DFT results

[Ru(C6H12NO4)(H2O)2]²⁺(aq), octahedral, doublet, ligand bound by 2 alcohol OH, 1 amine N and 1 carboxyl O, protonated at coordinated alcohol O ×2; ligand, in any protonation state: bicinate | ωB97M-V/SMD//B3LYP-D4 with no outer waters | Wiberg bond order of the Ru–O(carboxyl) bond 0.55 | Wiberg bond order from Ru to the ligand's alcohol OH 0.40 | Ru–N(amine) Wiberg bond index 0.49 | lowest Ru–OH2 Wiberg bond index 0.27 | maximum Ru–OH₂ Wiberg bond index 0.30